Computed values

1. Cs2SnBr5Cl (I4mm): r2SCAN enthalpy of mixing ΔH_mix from the Fm-3m end members Cs2SnCl6 and Cs2SnBr6 2.489 meV per atom
2. Cs2SnBr2Cl4 (I4/mmm): optB88-vdW (remark: doubtful: the cell and its end members may not have kept one structure) enthalpy of mixing ΔH_mix from the Fm-3m end members Cs2SnCl6 and Cs2SnBr6 4.748 meV per atom
3. Cs2SnBr4Cl2 (I4/mmm): LDA (remark: doubtful: it includes the strain energy of another functional's geometry) enthalpy of mixing ΔH_mix from the Fm-3m end members Cs2SnCl6 and Cs2SnBr6 4.463 meV per atom